| Crystal | System | Theory | Remark | Result |
|---|---|---|---|---|
| Si(100)-(2×1), with one F on each dimer atom | Zr atom (in C8H24N4Zr; bonded to 4 N, and to 2 F of the surface) of reacted Zr(NMe2)4 (split into C4H12F2N2Zr (with F2 from the slab, with no bond to the surface) and 2 × C2H6N (on Si)), coverage 0.85 per nm² | r2SCAN ΔSCF on r2SCAN+rVV10 geometries | its lab check passed, but had no case like this; its calibration, in a metal, may not carry over; other products may be lower; less sure for a transition metal in a compound | Zr 3d5/2 core-level binding energy (CLBE, from the surface's pre-adsorption vacuum level, aligned to one measured peak) 186.72 eV |
| clean (0001) surface of ruthenium | Zr atom (bonded to 4 N, and to 2 Ru of the surface) of intact adsorbed Zr(NEtMe)4, coverage 0.63 per nm² | RPBE ΔSCF on r2SCAN+rVV10 geometries | its lab check passed, but had no case like this; its calibration, in a metal, may not carry over; less sure for a transition metal in a compound | Zr 3d5/2 core-level binding energy (CLBE, Fermi-level reference, aligned to one measured peak) 179.87 eV |